According to r2SCAN, the LaN<sub>2</sub> (111) surface (C2/c) (remark: on (111), next to La and N) has a barrier to splitting gaseous H2 in r2SCAN of 0.31 eV, a barrier to splitting adsorbed H2 in r2SCAN of 0.44 eV, a transition-state energy for splitting H2 in r2SCAN of 0.31 eV and an energy of H2's fragments side by side in r2SCAN of -0.07 eV.
According to r2SCAN, Ag<sub>2</sub>HgSiSeS<sub>3</sub> (Cm) has a shear modulus of 16 GPa and a Young's modulus of 43 GPa.
At the r2SCAN level, the Bi<sub>2</sub>CoIrSe<sub>2</sub> (001) surface (P2<sub>1</sub>2<sub>1</sub>2<sub>1</sub>) (remark: on (001), with the saddle 0.48 eV below the gas) shows a barrier to splitting gaseous H2 in r2SCAN of 0 eV.
At the r2SCAN level, LuSc2Ge3 (Cmcm) shows a net magnetic moment of 0.0 μB/atom.